According to PET-OMAD-S (machine-learned potential), ordered InP0.25As0.75 (space group R3m, No. 160) has a mean atomic volume of 28 Å^3/atom.

According to MACE-MPA-0 (machine-learned potential), Fe2CoPd3Ni2 (space group Pmmm) (-1.5% biaxial strain in the (100) plane) has a mean atomic volume of 13 Å^3/atom.

According to GFN1-xTB (tight binding), ordered Hf0.25Ti0.75O2 (space group Cmmm, No. 65) (+0.75% uniaxial strain along [010]) has a mean atomic volume of 10 Å^3/atom.

According to PBEsol, Pt2NiCu9 (space group P4/mmm, No. 123) has a mean atomic volume of 12 Å^3/atom.

At the PET-OMAD-S (machine-learned potential) level, Ti2MoAlC2 (space group P6_3mc, No. 186) shows a mean atomic volume of 12 Å^3/atom.

According to GFN1-xTB (tight binding), ordered Sn0.25Si0.25Ge0.5 (space group P6_3mc, No. 186) (+1.6% biaxial strain in the (0001) plane) has a mean atomic volume of 26 Å^3/atom.

According to PET-OMat-S (machine-learned potential), HfWTi2O8 (space group C222, No. 21) (+3% biaxial strain in the (001) plane) has a mean atomic volume of 13 Å^3/atom.

At the PBEsol level, VSnO4 (space group Cmmm, No. 65) shows a mean atomic volume of 11 Å^3/atom.